MoH(CO)₂* dissociation to Mo(CO)₂* + H* at the (110) surface of molybdenum by r²SCAN+rVV10//rev-vdW-DF2 (remark: the same calculation in rev-vdW-DF2 missed its lab check) → activation barrier from the adsorbed reactant 0.23 eV
H loss from Si₃H₈* to give SiH₃SiHSiH₃* and H* on Si-terminated C49-TiSi₂(021) (a axis shortest, b axis longest) by r²SCAN+rVV10//rev-vdW-DF2 (remark: the same calculation in rev-vdW-DF2 missed its lab check; an adsorbate has partly split; further bonds break past the saddle; the top lies below the separated reactants or products) → activation barrier from the adsorbed reactant -0.01 eV